Simulation summary

With hybrid DFT (HSE06), we obtain for a neutral Ca-on-La antisite in CaLaSe2 in P4/mmm (32-atom cell, from the pure elements) (remark: doubtful: it includes the strain energy of another functional's geometry) a formation energy of -0.07 eV.

With PET-OMAD-S (machine-learned potential), we obtain for a neutral N self-interstitial in Zr5TiN6 in No. 164 (36-atom cell, from the pure elements) a formation energy of 3.19 eV.

With SevenNet-0 (machine-learned potential), we obtain for a neutral Y vacancy (site 3 of 3) in LaY3O6 in No. 146 (70-atom cell, from the pure elements) a formation energy of 10.99 eV.

Calculations on a neutral N antisite on the As site (site 1 of 2) in Al4NAs3 in No. 5 (48-atom cell, from the pure elements) with hybrid DFT (HSE06) (remark: doubtful: it includes the strain energy of another functional's geometry) yield a formation energy of -1.13 eV.

With PET-OMat-S (machine-learned potential), we obtain for a neutral C self-interstitial in ordered Hf0.5Ti1.5AlC in No. 156 (32-atom cell, from the pure elements) a formation energy of 0.81 eV.

Calculations on a neutral Ti vacancy in TiNbCo5Al in No. 123 (32-atom cell, from the pure elements) with DFT (PBEsol) yield a formation energy of 3.06 eV.

With DFT (PBEsol), we obtain for a neutral Mo antisite on the Ga site in MoCoGa in No. 107 (27-atom cell, from the pure elements) a formation energy of 1.30 eV.

Calculations on a neutral Ta vacancy (6-fold site) in ordered TaWS3.5Te0.5 in No. 1 (24-atom cell, from the pure elements) with PET-OMAD-S (machine-learned potential) (remark: doubtful: it includes the strain energy of another functional's geometry) yield a formation energy of 6.85 eV.

Calculations on a neutral Y vacancy (next to 4 Se and 2 Te) in ordered YTe0.5Se0.5 in No. 99 (32-atom cell, from the pure elements) with hybrid DFT (HSE06) (remark: doubtful: it includes the strain energy of another functional's geometry) yield a formation energy of 1.08 eV.

With MACE-MPA-0 (machine-learned potential), we obtain for a neutral Ge vacancy in Co3Ga2Ge in No. 65 (24-atom cell, from the pure elements) a formation energy of 0.89 eV.

Calculations on a neutral Y antisite on the Bi site in half-Heusler YPdBi in No. 216 (24-atom cell, from the pure elements) with optB88-vdW (remark: doubtful: it includes the strain energy of another functional's geometry) yield a formation energy of 2.43 eV.

Calculations on a neutral Cu vacancy (next to 1 Cu and 11 Pd) in Pd13Cu3 in No. 38 (32-atom cell, Pd-rich) with SOGGA (remark: doubtful: it includes the strain energy of another functional's geometry) yield a formation energy of 1.77 eV.

With DFT (r2SCAN), we obtain for a neutral Sb vacancy (site 1 of 2) in Sc4Sb3Te in No. 65 (32-atom cell, from the pure elements) a formation energy of 3.57 eV.

Calculations on a neutral Ni-on-Pd antisite in Sr6PdNi in P-31c (32-atom cell, from the pure elements) with optB88-vdW (remark: doubtful: it includes the strain energy of another functional's geometry) yield a formation energy of 1.66 eV.

With SCAN+rVV10, we obtain for a neutral Sn self-interstitial in Fe3Sn4 in No. 12 (28-atom cell, Fe-rich) (remark: doubtful: it includes the strain energy of another functional's geometry) a formation energy of 2.44 eV.

Calculations on a neutral Si vacancy in Ti2PdSi2 in No. 127 (30-atom cell, from the pure elements) with hybrid DFT (HSE06) (remark: doubtful: it includes the strain energy of another functional's geometry) yield a formation energy of 2.82 eV.

With TM, we obtain for a neutral Cu vacancy (next to 5 Al, 6 Cu and 1 Ga) in Cu7GaAl4 in No. 2 (24-atom cell, from the pure elements) (remark: doubtful: it includes the strain energy of another functional's geometry) a formation energy of 1.17 eV.

With revTPSS, we obtain for a neutral Hf vacancy (site 1 of 2) in Hf4AlC2Te in No. 187 (32-atom cell, from the pure elements) (remark: doubtful: it includes the strain energy of another functional's geometry) a formation energy of 4.12 eV.

With DFT (LDA), we obtain for a neutral Sn vacancy (5-fold site) in Au6InSn3 in No. 36 (40-atom cell, from the pure elements) (remark: doubtful: it includes the strain energy of another functional's geometry) a formation energy of 1.65 eV.

Calculations on a neutral Mo antisite on the Ga site in MoMnGaC in No. 186 (32-atom cell, from the pure elements) with MS-PBEl (remark: doubtful: it includes the strain energy of another functional's geometry) yield a formation energy of 2.10 eV.

With r2SCAN+D3(BJ), we obtain for a neutral S vacancy (site 7 of 7) in ordered HfSnS3.5Se0.5 in No. 6 (24-atom cell, from the pure elements) a formation energy of 2.47 eV.

With optB88-vdW, we obtain for a neutral La vacancy (next to 8 La and 4 Sn) in ordered La3Sn0.5Ge0.5 in No. 123 (32-atom cell, from the pure elements) (remark: doubtful: it includes the strain energy of another functional's geometry) a formation energy of 1.52 eV.

With DFT (PBEsol), we obtain for a neutral Ir antisite on the Cu site in Ir7Cu in No. 225 (32-atom cell, Ir-rich) a formation energy of -0.34 eV.

Calculations on a neutral In antisite on the Ag site (10-fold site) in Au3Ag2In4 in No. 156 (36-atom cell, from the pure elements) with hybrid DFT (HSE06) (remark: doubtful: it includes the strain energy of another functional's geometry) yield a formation energy of -0.69 eV.

With hybrid DFT (HSE06), we obtain for a neutral Se vacancy (next to 2 Hf and 1 Ti) in a sheet of HfTiVSe6 (27-atom cell, from the pure elements) (remark: doubtful: it includes the strain energy of another functional's geometry) a formation energy of 1.10 eV.

Calculations on a neutral Te vacancy (next to 4 Cd) in PbCd3Se2Te2 in No. 6 (32-atom cell, from the pure elements) with hybrid DFT (HSE06) yield a formation energy of 3.11 eV.

Calculations on a neutral In vacancy (site 1 of 7) in ordered In0.875Ga0.125P0.625As0.375 in No. 156 (48-atom cell, from the pure elements) with AM05 (remark: doubtful: it includes the strain energy of another functional's geometry) yield a formation energy of 3.85 eV.

With hybrid DFT (HSE06), we obtain for a neutral Sr antisite on the In site (6-fold site) in SrIn5 in No. 216 (24-atom cell, In-rich) (remark: doubtful: it includes the strain energy of another functional's geometry) a formation energy of 1.04 eV.

Calculations on a neutral Ca vacancy (next to 4 Ca and 12 Pd) in Ca3MgPd8 in No. 1 (36-atom cell, from the pure elements) with hybrid DFT (HSE06) (remark: doubtful: it includes the strain energy of another functional's geometry) yield a formation energy of 2.37 eV.

Calculations on a neutral Li vacancy in LiTcF6 in No. 225 (32-atom cell, from the pure elements) with r2SCAN-L yield a formation energy of 4.57 eV.

Calculations on a neutral Si vacancy (4-fold site) in Si6C5Ge in No. 21 (48-atom cell, from the pure elements) with MS1 (remark: doubtful: it includes the strain energy of another functional's geometry) yield a formation energy of 5.78 eV.

Calculations on a neutral O vacancy (site 1 of 2) in LiFeTi2O6 in R3 (40-atom cell, from the pure elements) with hybrid DFT (HSE06) (remark: not the ground state; doubtful: it includes the strain energy of another functional's geometry) yield a formation energy of 3.99 eV.